* Al$_{2}$AsSb (P3m1): r²SCAN theoretical band gap 0.75 eV